Computed values

BeAg2GeS4 (I-4) by r2SCAN meta-GGA -> effective mass of electrons 0.24 m_e